At the r²SCAN level, In3Ir2Ag in P4/mmm, tetragonal shows a lowest optical phonon frequency at Γ (imaginary shown as negative) of 33.39 cm^-1.
At the HSE level, Pb6S3SeTe2 in C2/m, monoclinic (+3.6% shear strain between [010] and [100]) shows a lowest optical phonon frequency at Γ (imaginary shown as negative) of -41.66 cm^-1.
According to r²SCAN, ScMnAsO in P4/nmm, tetragonal (+0.5% biaxial strain in the (001) plane) has a lowest optical phonon frequency at Γ (imaginary shown as negative) of 39.25 cm^-1.
At the r²SCAN level, Sc2CuAgSe4 in Cm (at 6 GPa) shows a lowest optical phonon frequency at Γ (imaginary shown as negative) of 61.76 cm^-1.
At the GGA-PBEsol level, GaAl3N3As in Pm, monoclinic (-0.8% uniaxial strain along [100]) shows a lowest optical phonon frequency at Γ (imaginary shown as negative) of 82.71 cm^-1.
At the GGA-PBEsol level, Au2CrO2 in P-3m1, trigonal (on the lattice of Ag2CrO2) shows a lowest optical phonon frequency at Γ (imaginary shown as negative) of 29.00 cm^-1.
At the PET-MAD-S 1.6 (machine-learned potential) level, Ba2PdGe in Amm2, orthorhombic shows a lowest optical phonon frequency at Γ (imaginary shown as negative) of 38.18 cm^-1.
At the r²SCAN level, ordered In0.2Ga0.6Al0.2N in Imm2, orthorhombic shows a lowest optical phonon frequency at Γ (imaginary shown as negative) of 100.7 cm^-1, an average κL at 300 K of 73.58 W/(m·K) and a Tr(κL)/3 at 300 K with zero isotopic mass variance of 79.28 W/(m·K).
At the HSE level, LiMoOsAl in F-43m, cubic shows a lowest optical phonon frequency at Γ (imaginary shown as negative) of 176.7 cm^-1.
At the r²SCAN level, ordered Ni3Te1.5Se0.5 in R3, rhombohedral (on the lattice of Pd6Te3Se) shows a lowest optical phonon frequency at Γ (imaginary shown as negative) of 66.93 cm^-1.
According to r²SCAN, L10 TiIr has a lowest optical phonon frequency at Γ (imaginary shown as negative) of 188.4 cm^-1.
According to r²SCAN, Hf3Mo in Immm (on the lattice of Ti3Mo) has a lowest optical phonon frequency at Γ (imaginary shown as negative) of 35.89 cm^-1.
At the r²SCAN level, In6PAs5 in P-4m2 shows a lowest optical phonon frequency at Γ (imaginary shown as negative) of 40.44 cm^-1, an average κL at 300 K of 22.49 W/(m·K), a κL perpendicular to c at 300 K of 24.39 W/(m·K) and a Tr(κL)/3 at 300 K with zero isotopic mass variance of 22.53 W/(m·K).
At the r²SCAN level, EuMnSbF in Pmmn, orthorhombic (at 1.5 GPa) shows a lowest optical phonon frequency at Γ (imaginary shown as negative) of 73.37 cm^-1.
According to r²SCAN, ordered Ga0.125Al0.875N in Cmmm, orthorhombic has a lowest optical phonon frequency at Γ (imaginary shown as negative) of 190.2 cm^-1, an average κL at 300 K of 34.27 W/(m·K) and a Tr(κL)/3 at 300 K with zero isotopic mass variance of 34.45 W/(m·K).
At the GGA-PBEsol level, CaBiBO4 in C2/m, monoclinic shows a lowest optical phonon frequency at Γ (imaginary shown as negative) of 32.93 cm^-1, an average electronic part of the relative permittivity of 4.356 and a long-wavelength refractive index n∞ averaged over polarisation directions of 2.087.